Calculated properties

At the r2SCAN meta-GGA level, Ti$_6$Ge$_5$ in Ibam shows a net magnetic moment μ of 0.0 μB/atom.